First-principles data

Calculations on the N_{i}–Si_{Hf} pair in monoclinic hafnium oxide (P21/c) (charge state -1, at the O site coordinated by 4 Hf at 2.14–2.25 Å) with DFT (r2SCAN) (remark: such values missed their lab check) yield an initial-state ΔBE(O 1s) vs. defect-free crystal (single atom at r = 1.9 Å from defect center) of 0.48 eV, an O 1s ΔBE (initial state, defective minus perfect crystal, 2-atom average at 2.1 Å from the defect center) of 0.48 eV, an initial-state ΔBE(O 1s) vs. defect-free crystal (single atom at r = 2.4 Å from defect center) of 0.50 eV, an initial-state ΔBE(O 1s) vs. defect-free crystal (single atom at r = 2.5 Å from defect center) of -0.98 eV, an initial-state ΔBE(O 1s) vs. defect-free crystal (single atom at r = 2.6 Å from defect center) of -0.84 eV and an initial-state ΔBE(O 1s) vs. defect-free crystal (single atom at r = 2.8 Å from defect center) of -0.85 eV. Calculations on Zr on Si's site next to interstitial O in α-quartz SiO2 (P3221) (charge -2) with DFT (r2SCAN) (remark: such values missed their lab check) yield an initial-state ΔBE(O 1s) vs. defect-free crystal (single atom at r = 5.5 Å from defect center) of -2.75 eV. With DFT (r2SCAN), we obtain for N on O's site next to Sn on Ga's site in beta-Ga2O3 (C2/m) (charge 0, on the O site with 4 Ga at 1.87 to 2.07 Å and the Ga site with 6 O at 1.94 to 2.07 Å) (remark: such values missed their lab check) an oxygen 1s initial-state chemical shift in binding energy, referenced to the perfect lattice, for the atom with the 2nd highest value among 4 distinct kinds lying 3.1 Å from the centre of the defect of -0.04 eV, an initial-state ΔEB(O 1s), defective minus perfect crystal, for a single atom 3.1 Å from the defect centre (highest signed value of 4 site types there) of 0.39 eV and an O 1s ΔBE (initial state, defective minus perfect crystal, 2-atom average at 3.7 Å from the defect center) of -0.13 eV. Calculations on the W_{In}–N_{O} pair in bixbyite indium oxide (charge state +2, at the In site coordinated by 6 O at 2.13–2.23 Å) with DFT (r2SCAN) (remark: such values missed their lab check) yield an initial-state ΔBE(O 1s) vs. defect-free crystal (single atom at r = 2.1 Å from defect center) of 1.48 eV, an O 1s binding energy shift from the defect-free crystal in the initial-state approximation, for one atom 2.3 Å from the defect centre (lower value of 2 site types at this distance) of 0.95 eV, an O 1s BE shift vs. defect-free bulk in the initial-state approximation (single atom 2.3 Å from the defect centre, higher-valued of 2 environments at this distance) of 1.56 eV, an initial-state ΔBE(O 1s) vs. defect-free crystal (single atom at r = 2.4 Å from defect center) of 1.48 eV, an initial-state ΔBE(O 1s) vs. defect-free crystal (single atom at r = 3.2 Å from defect center) of 0.71 eV and an O 1s binding energy shift from the defect-free crystal in the initial-state approximation, for one atom 3.5 Å from the defect centre (lower value of 2 site types at this distance) of 0.64 eV.